ScPd4Ga2Al (R-3m, rhombohedral), (10-10) surface plane, 6.3 Å slab | SOGGA | work function 4.0 eV
VGaO2, thin (11-20)-oriented layer, ca. 8 Å thick, in the ordered crystal's own setting | PBEsol+DMFT | largest lasting moment of a d shell in the paramagnet 0.524 μB | largest instantaneous moment of a d shell 1.730 μB | mass enhancement of the quasiparticles 1.566
BaSr2Fe2O6 (I4/mmm, tetragonal) | PBEsol (remark: not the ground state) | formation energy -2.2 eV/atom
kesterite Cu2ZnSnSe4 (I-4), Ir substituting for Sn, 12.5% Ir | PBE0-1/3 (remark: doubtful: the k-mesh, or the interpolation on it, may be too coarse) | net spin moment of the cell 1 μB | largest spin moment on one atom 0.028 μB
RuIrCu (P4/nmm) | MACE-MPA-0 (machine-learned potential) | elastic constant C44 145.9 GPa | Poisson's ratio (Hill average) 0.275 | longitudinal speed of sound in a polycrystal 5.182 km/s | transverse speed of sound in a polycrystal 2.889 km/s | elastic Debye temperature 402.0 K
Mg5In4Al (P4/mmm, tetragonal) | optB88-vdW (remark: doubtful: it includes the strain energy of another functional's geometry) | formation energy 0.0 eV/atom
Hf2TiTe6 (P-3m1, trigonal), neutral Ti-site vacancy, 36-atom simulation cell, with respect to the elemental phases | optPBE-vdW (remark: doubtful: it includes the strain energy of another functional's geometry) | formation energy 3.4 eV
Y2Sc3In3N8 (P-4m2, tetragonal), C substitutional on N (next to 2 In, 2 Sc and 2 Y), 1 out of 16 | HSE06 (remark: doubtful) | theoretical widest gap near the Fermi level 0.668 eV